DFT results

revPBE gives a (1 0 0) slab of zirconium titanium nitride ZrTiN2 [#59] (9.3 Å thick layer) an electron work function of 2.68 eV.
DFT-PBE predicts that the (111) surface of Cu [Fm-3m] (22.6 Å film) has an electron work function of 4.87 eV. Experimentally, the (111) surface of Cu (Fm-3m) has a work function of 4.76 eV ((111) face, photoelectric).
DFT (LDA) predicts that orthorhombic nickel germanide(1 0 0) [#62] (7.9 Å thick layer) has an electron work function of 4.88 eV.
DFT-PBEsol predicts that the (010) surface of Ga3AlSb4 [Cm] (6.5 Å film) has an electron work function of 4.67 eV.
DFT (LDA) predicts that a (110) surface slab of Pd-Hg compound PdHg (t ≈ 11 Å, outermost Hg atoms replaced with Zn) has an electron work function of 4.64 eV.
DFT (LDA) predicts that ZrTiCN(1 1 0) [#123] (9.0 Å thick layer) has an electron work function of 3.50 eV.
RPBE gives substitutional Bi on the Te site (BiTe) in a sheet of HfSTe (doped with 25% bismuth) (remark: doubtful) an electron work function of 4.67 eV.
DFT-PBE predicts that a (0 1 0) slab of zirconium titanium nitride ZrTi3N4 [#12] (4.6 Å thick layer) has an electron work function of 3.12 eV.